DFT results

Crystal & Space group & System & Theory & Surface energy [J/m^2] \\
\hline
trigonal Ga1 Ir3 Sc2(101̄0) surface & No. 164 & 11.5 Å film & DFT (PBEsol) & 2.3 \\
Ti3Ir & Immm & (010) surface, 8.8 Å film & DFT (PBEsol) & 2.3 \\